* tetragonal ordered PbSe0.5Te0.5(110) surface (#99), t_film = 12.7 Å: DFT (r2SCAN) surface energy 0.2 J/m2
* rhombohedral Ti3Zn2O8 (#166): GLLB-SC calculated band gap 4.0 eV